When the (102) face of SrZn4Ge3 [P4/mmm] is calculated with DFT-r2SCAN, the E_vac − EF is 4.05 eV.
We ran DFT-r2SCAN on the (103) face of Fe3Pd2 [I4/mmm] and found that its E_vac − EF is 4.44 eV.
We ran DFT-r2SCAN on the (111) face of Sc2Ni2In [P4/mbm] (NM calculation) and found that its E_vac − EF is 3.70 eV.
We ran DFT-r2SCAN on the (221) face of Ti2CuSi2 [P4/mbm] and found that its E_vac − EF is 4.39 eV.
When the (133) face of BaPd2Zn2 [Fddd] is calculated with DFT-r2SCAN, the E_vac − EF is 3.26 eV.
When the (201) face of Ag2PbHgSe2S2 [C2] is calculated with r2SCAN+rVV10, the E_vac − EF is 5.28 eV.
When the (021) face of ScCuIn2 [Cmcm] is calculated with r2SCAN+rVV10, the E_vac − EF is 3.95 eV.
When the (010) surface of MgAgAl [Amm2] is calculated with DFT-r2SCAN, the E_vac − EF is 4.24 eV.
We ran RPBE on the (101) surface of CuGa [Pnma] and found that its E_vac − EF is 4.14 eV.
When the (0001) surface of V6MnGa [R-3m] is calculated with DFT-r2SCAN, the E_vac − EF is 4.41 eV.
We ran r2SCAN+rVV10 on the (001) face of GaPb2Sb [I-42d] and found that its E_vac − EF is 3.80 eV.
We ran DFT-r2SCAN on the (001) surface of Cu13Ge2 [C2/m] and found that its E_vac − EF is 4.54 eV.
When the (001) face of Y2Zr3Ge4 [Pnma] is calculated with r2SCAN+rVV10, the E_vac − EF is 3.80 eV.
We ran r2SCAN+rVV10 on the (210) face of Sc2Ge [Pnma] and found that its E_vac − EF is 3.75 eV.
We ran DFT-r2SCAN on the (102) face of CaLaCu4 [Immm] and found that its E_vac − EF is 3.08 eV.
When the (110) face of CoSi26C27 [F-43m] is calculated with DFT-r2SCAN, the E_vac − EF is 5.24 eV.
When the (12-1) surface of La5Te7 [P-1] is calculated with r2SCAN+rVV10, the E_vac − EF is 3.53 eV.
When the (10-10) face of Sc3Pd2Hg3 [P-62m] is calculated with DFT-r2SCAN, the E_vac − EF is 4.08 eV.
When the (11-26) surface of Lu3Fe7Co2 [R-3m] is calculated with DFT-r2SCAN, the E_vac − EF is 3.72 eV.
We ran DFT-PBEsol on the (10-13) face of SrNi2Ge [P63/mmc] (NM calculation) and found that its E_vac − EF is 3.47 eV.
We ran DFT-r2SCAN on the (0001) face of Pd3CdPbS2 [R-3m] and found that its E_vac − EF is 4.40 eV.
We ran DFT-r2SCAN on the (10-13) surface of MoN [P63/mmc] and found that its E_vac − EF is 3.92 eV. Measurements on MoN (phase not stated) find a work function of 5.33 eV (capacitor top electrode material).
When the (130) face of YPdAg [Cmcm] is calculated with DFT-r2SCAN, the E_vac − EF is 3.53 eV.
We ran DFT-r2SCAN on the (131) surface of HfNb5C6 [C2/m] and found that its E_vac − EF is 3.50 eV.